Formula & Space group & System & Method & Remark & Result \\
\hline
CHCHCHCH adsorbed on the Si-terminated (10-11) surface of hexagonal MoSi$_{2}$ & - & - & r2SCAN+rVV10//rev-vdW-DF2 & the same calculation in rev-vdW-DF2 missed its lab check & formation energy w.r.t. CH$_{4}$(g) + H$_{2}$(g) 4.15 eV \\
interstitial H in amorphous In-Ga-Zn-O with an In:Ga:Zn atomic ratio of 1:3:2 & - & 168-atom supercell, sample 7 & hybrid DFT (HSE06) & a learned potential made the glass; not checked against measurements; the RPA puts such levels lower in energy & (+1/-1) CTL below the CBM (minimum-energy site for each charge, hydridic H only at -1) -0.39 eV; energy of the conduction band minimum relative to the (+1/-1) transition level, between each charge state's most favourable site -0.15 eV \\
reactant complex of the gas-phase reaction CoCp(CO) + Si(NH2)4 → CoH(NHSi(NH2)3)Cp(CO) & - & triplet; second reactant: a molecular model of an amino group; surface modeled: silicon nitride & PW6B95-D3(BJ)//ωB97X-D3(BJ) & not checked against measurements & enthalpy minus the summed enthalpies of the isolated reactants, all at 298 K -57.7 kJ mol⁻¹ \\
gas-phase ligand exchange MoH2Cp2 + AlCl3 → MoH2CpCl + AlCpCl2 & - & - & ωB97X-D3(BJ) & - & relative entropy ΔS of the singlet TS in step 2 of 2 at 298 K and 1 bar (separated reactants as zero) -165.0 J/(mol K); ΔZPE‡ relative to separated reactants (singlet path, step 2 of 2) -1.1 kJ mol⁻¹ \\
AlN(0001) slab in which three of every four top aluminum atoms carry NH$_{2}$ and the fourth carries NH$_{3}$ & - & bis(cyclopentadienyl)ruthenium adsorbed, A = 1.00 nm² per cell & transition-state theory on optB88-vdW//r2SCAN+rVV10 & not checked against measurements; the polar slab has an unscreened field & molecular desorption activation energy from the local Arrhenius slope at 250 °C 0.54 eV; log10(k$_{des}$/s⁻¹) for molecular desorption at 150 °C 9.8; log10(k$_{des}$/s⁻¹) for molecular desorption at 250 °C 11.1; log10(k$_{des}$/s⁻¹) for molecular desorption at 350 °C 11.9; log10(k$_{des}$/s⁻¹) for molecular desorption at 450 °C 12.4 \\
the reaction Ru(Me-amd)2(CO)2* → Ru(CH3NC(CH3)NCH2)(Me-amd)(CO)2* + H* on Ru(0001) precovered with 5.0 O per nm² & - & 1.59 nm² cell, Me-amd: N,N'-dimethylacetamidinate & RPBE//rev-vdW-DF2 & the reactant is unbound in this method, so this means little & transition-state energy relative to the adsorbed reactant 0.74 eV \\
ordered Hf$_{0.5}$Zr$_{0.5}$O$_{2}$ & Pc, No. 7 & oxygen-hydrogen pair (O$_{i}$–H$_{i}$), polar orthorhombic phase, Hf and Zr in alternate (001) planes, charge +1, on the O site with 2 Zr at 2.04 to 2.16 Å and 1 Hf at 2.13 Å, atom: O with 1 O at 1.45 Å, 2 Hf at 2.10 to 2.74 Å and 2 Zr at 2.18 to 2.75 Å, bonded to the defect's own O & HSE06 ΔSCF on r2SCAN geometries & such values missed their lab check & O 1s XPS chemical shift vs. the equivalent site in the defect-free crystal 2.78 eV; O 1s core-level binding energy shift relative to the average over O sites in the perfect crystal 2.54 eV \\
AbA/CaC/AcA/CbC/BcB-stacked 5-layer MoS$_{2}$ & - & sites labeled bottom to top, uppercase for anions and lowercase for cations & DFT (LDA) & not checked against measurements & ΔV (electrostatic potential averaged over atomic sites, layer 2 − layer 1, counted from the bottom) 93.7 mV; ΔV (electrostatic potential averaged over atomic sites, layer 3 − layer 2, counted from the bottom) 0.0 mV; ΔV (electrostatic potential averaged over atomic sites, layer 4 − layer 3, counted from the bottom) -80.9 mV; ΔV (electrostatic potential averaged over atomic sites, layer 5 − layer 4, counted from the bottom) -15.3 mV \\
Ga–AsH$_{3}$ bond cleavage in gas-phase Ga(AsH$_{3}$) & - & - & B2GP-PLYP-D3(BJ)//ωB97X-D3(BJ) & not checked against measurements & D_0 0.21 eV \\
the gas-phase dissociative electron attachment e⁻ + SiCl2(NHtBu) → SiCl2⁻ + NHtBu & - & - & B2GP-PLYP-D3(BJ)//ωB97X-D3(BJ) & not checked against measurements & E$_{th}$ (thermochemical, 0 K) 1.45 eV \\
bond scission step C$_{2}$H$_{4}$* → CH$_{2}$CH* + H* on the Al/Sc-terminated (111) facet of Al$_{3}$Sc at an initial coverage of 13.8 N* per nm² & - & in-plane cell area 1.16 nm² & rev-vdW-DF2 & the layer has a lower arrangement that the search missed; the barrier may be too high, as the path starts above the reactants' lowest state; the surface itself rearranges; counts from the reactant's rearranged layer; the top may be too high, as its layer is in a higher form than the reactant's; the layer is metastable & r(C···H) of the scissile bond in the transition structure 1.30 Å; abs(ν$_{imag}$) at the TS, rigid slab 265 cm-1; Bader charge on the adsorbate in the transition state (net) -1.33 e; zero-point energy correction to the forward activation energy -0.11 eV \\
non-crystalline In$_{2}$O$_{3}$ & - & O atom (bonded to 4 In; to 3 In without the defect; 3.78 Å from the defect) at an O vacancy holding two H (charge 0; as two H on metals; the missing O was bonded to 4 In; nearest metals In at 1.8 Å, In at 2.4 Å, In at 2.5 Å, In at 3.1 Å and In at 3.7 Å) & DFT (r2SCAN) & such values missed their lab check; a learned potential made the glass & C_Q (e²qQ/h) of ¹⁷O -1.82 MHz; EFG asymmetry parameter η 0.78 \\